[r²SCAN with HSE06 band edges] Pd on SiGe(001): electron barrier = 0.743 eV, hole barrier = 0.292 eV
[r²SCAN with HSE06 band edges] Er3Si5 on CdSe(000-1) (remark: this method failed a lab check: a barrier's change between two contacts on one III–V crystal; this method failed a lab check: a barrier's change between two nitrides or other such compounds on Si or Ge; 4f levels left out): electron barrier = -0.860 eV, hole barrier = 2.27 eV
[r²SCAN+rVV10 with HSE06 band edges] trigonal La2O3 (0001) deposited on rhombohedral InSe (0001): valence offset (film less substrate) = -0.313 eV, conduction offset (film less substrate) = 3.84 eV
[r²SCAN+rVV10 with HSE06 band edges] Fm-3m Al(100) on I41/amd HfSiO4(110) (remark: this method failed a lab check: a barrier's change between two metals on one substrate): electron barrier = 1.80 eV, hole barrier = 5.49 eV
[r²SCAN+rVV10 with HSE06 band edges] cubic KZnF3 (110) deposited on orthorhombic Sb2Se3 (100): valence offset (film less substrate) = -3.04 eV, conduction offset (film less substrate) = 2.00 eV
[r²SCAN+rVV10 with HSE06 band edges] trirutile ZnSb2O6 (100) deposited on tetragonal TeO2 (101): valence offset (film less substrate) = -1.82 eV, conduction offset (film less substrate) = -3.14 eV
[r²SCAN+rVV10 with HSE06 band edges] orthorhombic Y4C5 (010)/cubic C (110) contact, coincidence cell 3 (remark: this method failed a lab check: a barrier's change between two metals on one substrate): electron barrier = 4.35 eV, hole barrier = 0.954 eV
[r²SCAN+rVV10] hexagonal BeO (10-10) grown on cubic Ge (111), coincidence cell 2: work of separation = 0.542 J/m², shortest distance across = 2.18 Å, interface dipole = -0.859 eV
[r²SCAN+rVV10] Im-3m K(110) on Pm-3m Ba3SnO(110): work of separation = 0.338 J/m², shortest distance across = 2.76 Å, contact potential = 0.638 eV
[DFT-r2SCAN] Sc3GaO (space group Pm-3m): net magnetic moment = 0.0 μB per atom
[DFT-r2SCAN] Zn2MnO3 (space group Pmc21), partner: Pt(111), face: (1 0 0): work of adhesion to Pt(111) by r2SCAN = 2.26 J/m²
[r²SCAN+rVV10 with HSE06 band edges] R-3 CaSnO3(01-12) on P42/mnm GeO2(110): valence offset (film less substrate) = -0.00435 eV, conduction offset (film less substrate) = 1.05 eV